crystal	space group	system	method	remark	result
NdMoO4Br	P-1	Mo on Nd's site, site 2i at 0.1 0.36 0.23	r²SCAN with HSE06 band edges	further charges may be stable; 4f levels left out	(0/−1) charge transition level above the VBM 2.67 eV; (0/−1) charge transition level below the CBM 0.39 eV
zinc-blende CdTe	F-43m	interstitial Te	HSE06	-	(+2/+1) charge transition level above the VBM 0.10 eV; (+2/+1) charge transition level below the CBM 1.47 eV; (+1/0) charge transition level above the VBM 0.37 eV; (+1/0) charge transition level below the CBM 1.20 eV
tetragonal GeO2	-	defect pair of Si at the Ge position and a vacant Ge site (Si_Ge–Va_Ge)	HSE06	Si_Ge–v_Ge can rearrange into a lower defect	(−2/−3) charge transition level above the VBM 1.71 eV; (−2/−3) charge transition level below the CBM 2.03 eV
Ba3Ca2N6Si2	C2/c	Pm at the Ca position (Pm_Ca)	HSE06	further charges may be stable; 4f levels left out	(+1/0) charge transition level above the VBM 2.27 eV; (+1/0) charge transition level below the CBM 0.36 eV
X2-O5SiY2	-	N at the O position (N_O), site 8f at 0.09 0.5 0.14	HSE06	-	(+3/+2) charge transition level above the VBM 0.74 eV; (+3/+2) charge transition level below the CBM 5.76 eV; (0/−1) charge transition level above the VBM 2.62 eV; (0/−1) charge transition level below the CBM 3.88 eV
B-O5Ta2	-	vanadium at the Ta position	r²SCAN with HSE06 band edges	further charges may be stable	(0/−1) charge transition level above the VBM 2.70 eV; (0/−1) charge transition level below the CBM 1.99 eV; (−1/−2) charge transition level above the VBM 3.39 eV; (−1/−2) charge transition level below the CBM 1.30 eV; (−2/−3) charge transition level above the VBM 4.18 eV; (−2/−3) charge transition level below the CBM 0.51 eV
LiO3Ta	Pnma	N at the O position (N_O), site 8d at 0.2 0.6 0.71	HSE06	-	(+3/+2) charge transition level above the VBM 1.64 eV; (+3/+2) charge transition level below the CBM 2.60 eV; (0/−1) charge transition level above the VBM 1.76 eV; (0/−1) charge transition level below the CBM 2.48 eV
α-Al2O3	R-3c	C on Al's site next to La on Al's site	PBE0	C_Al–La_Al(+3) may not be converged; the host may rearrange around C_Al–La_Al(+3)	(+3/+2) charge transition level above the VBM 0.48 eV
bixbyite In2O3	Ia-3	defect pair of Zn at the In position and Zr at the In position (Zn_In–Zr_In)	PBE0	-	(+2/+1) charge transition level above the VBM 0.55 eV; (+1/0) charge transition level above the VBM 0.89 eV
Na2PtH6	Fm-3m	interstitial Pt	r²SCAN with HSE06 band edges	-	(+3/+2) charge transition level above the VBM 0.67 eV; (+3/+2) charge transition level below the CBM 3.94 eV; (+2/+1) charge transition level above the VBM 1.98 eV; (+2/+1) charge transition level below the CBM 2.63 eV; (+1/0) charge transition level above the VBM 2.64 eV; (+1/0) charge transition level below the CBM 1.97 eV
InS	Pnnm	P at the S position (P_S)	r²SCAN with HSE06 band edges	further charges may be stable	(+1/−1) charge transition level above the VBM 0.77 eV; (+1/−1) charge transition level below the CBM 1.43 eV
lithium niobate-type MgO3Ti	-	Al at the Ti position (Al_Ti)	r²SCAN with HSE06 band edges	further charges may be stable	(0/−1) charge transition level above the VBM 1.32 eV; (0/−1) charge transition level below the CBM 3.79 eV